Compound; Symmetry; Functional; Volume per atom [Å3/atom]
AlBN₂; #115; r2SCAN; 8.1
TiSi₂O₆; #5; rigid-ion Morse (force field); 14.4